Simulation summary

We ran r2SCAN meta-GGA on oxygen on a carbon site at an antiphase domain boundary lying on (110) in silicon carbide (SiC) (F-43m) (after shear displacement parallel to the boundary plane, starting from the ideal structure, defect charge q = 0) (remark: not checked against measurements) and found that its segregation energy (on the site nearest the fault plane, negative if bound) is -1.844 eV.